{"compound": "inward diffusion of F at the Si-terminated Mo3Si(110) surface", "system": "1.5 F atoms/nm², from its most stable site on the surface to that up to 2.15 Å deep", "method": "rev-vdW-DF2", "remark": "not checked against measurements; the saddle leads to a state with a displaced host atom", "overall energy barrier without zero-point correction [eV]": 5.36, "ZPE correction to Ea [eV]": -0.02, "pre-exp. factor (300 °C) [s⁻¹]": 2.4e+12}
{"compound": "Ag", "space_group": "Fm3̄m, cubic", "system": "vacancy-mediated jump of one Ni solute atom into an adjacent vacant Ag site, jump distance 2.9 Å, fractional displacement (0, 0.5, 0.5)", "method": "PBEsol", "remark": "not checked against measurements; not relaxed in its magnetic state", "forward hop barrier [eV]": 0.89}